Simulation summary

* HgZnCd4Se5Te (#8): vdW-DF2 (remark: doubtful: it includes the strain energy of another functional's geometry) energy relative to the composition-weighted average of Cd4Zn2Se5Te and Cd4Hg2Se5Te in their Cm forms 5.093 meV atom⁻¹